First-principles data

crystal	space group	theory	remark	result
KPbCoO4	P2/c, monoclinic	r2SCAN+rVV10	with a line 89% as strong at 379 cm⁻¹	position of the strongest Raman peak 502 cm^-1
SrMg2As2	P-3m1, trigonal	r2SCAN+rVV10	with a line 83% as strong at 253 cm⁻¹	position of the strongest Raman peak 111 cm^-1
SbSBr	Pnma	r2SCAN+rVV10	-	position of the strongest Raman peak 50 cm^-1; Raman efficiency of the most intense line above 50 cm⁻¹ 5268.6 10⁻⁹ per cm and steradian; total Raman scattering efficiency above 50 cm⁻¹ (excluding LO modes) 18903.2 10⁻⁹ per cm and steradian; integrated intensity of the strongest Raman peak relative to the total above 50 cm⁻¹ (LO modes excluded) 28 %
SbF3	P212121, orthorhombic	r2SCAN+rVV10	-	position of the strongest Raman peak 492 cm^-1; Raman efficiency of the most intense line above 50 cm⁻¹ 247.6 10⁻⁹ per cm and steradian; total Raman scattering efficiency above 50 cm⁻¹ (excluding LO modes) 554.1 10⁻⁹ per cm and steradian; integrated intensity of the strongest Raman peak relative to the total above 50 cm⁻¹ (LO modes excluded) 45 %; highest zone-centre vibrational wavenumber excluding the longitudinal-optical (LO) shift 586 cm^-1
CsK2CuSi4	Ama2, orthorhombic	r2SCAN meta-GGA	-	position of the strongest Raman peak 493 cm^-1; Raman efficiency of the most intense line above 50 cm⁻¹ 2071.5 10⁻⁹ per cm and steradian; total Raman scattering efficiency above 50 cm⁻¹ (excluding LO modes) 7493.1 10⁻⁹ per cm and steradian; integrated intensity of the strongest Raman peak relative to the total above 50 cm⁻¹ (LO modes excluded) 28 %; highest zone-centre vibrational wavenumber excluding the longitudinal-optical (LO) shift 493 cm^-1
Ca6BiAsN2	P4/mmm, tetragonal	r2SCAN+rVV10	-	position of the strongest Raman peak 253 cm^-1; Raman efficiency of the most intense line above 50 cm⁻¹ 326.1 10⁻⁹ per cm and steradian; total Raman scattering efficiency above 50 cm⁻¹ (excluding LO modes) 337.5 10⁻⁹ per cm and steradian; integrated intensity of the strongest Raman peak relative to the total above 50 cm⁻¹ (LO modes excluded) 97 %; highest zone-centre vibrational wavenumber excluding the longitudinal-optical (LO) shift 433 cm^-1
BaUO2Br6	P1	r2SCAN meta-GGA	-	position of the strongest Raman peak 226 cm^-1; Raman efficiency of the most intense line above 50 cm⁻¹ 3379.6 10⁻⁹ per cm and steradian; total Raman scattering efficiency above 50 cm⁻¹ (excluding LO modes) 7893.3 10⁻⁹ per cm and steradian; integrated intensity of the strongest Raman peak relative to the total above 50 cm⁻¹ (LO modes excluded) 43 %; highest zone-centre vibrational wavenumber excluding the longitudinal-optical (LO) shift 859 cm^-1
SbTeBr	Pnma, orthorhombic	r2SCAN+D4	-	position of the strongest Raman peak 51 cm^-1; Raman efficiency of the most intense line above 50 cm⁻¹ 13560.1 10⁻⁹ per cm and steradian; total Raman scattering efficiency above 50 cm⁻¹ (excluding LO modes) 55074.0 10⁻⁹ per cm and steradian; integrated intensity of the strongest Raman peak relative to the total above 50 cm⁻¹ (LO modes excluded) 25 %; highest zone-centre vibrational wavenumber excluding the longitudinal-optical (LO) shift 180 cm^-1